{"compound": "rhombohedral KLuO2", "space_group": "R-3m", "system": "(11-20)-oriented surface, film thickness 5.0 Å", "method": "r2SCAN+D3(BJ)-ATM", "surface energy per unit area [J/m2]": 1.59}
{"compound": "tetragonal Mg2SiSnSr", "space_group": "I4mm", "system": "(100)-oriented surface, film thickness 6.9 Å", "method": "r2SCAN+D3(BJ)-ATM+SOC", "surface energy per unit area [J/m2]": 1.02}